ZnInGaSe₄ in I4̄; r²SCAN; electronic permittivity 6.91
CsMnCrBr₆ in R3; r²SCAN+U+rVV10; volume 31 Å³/atom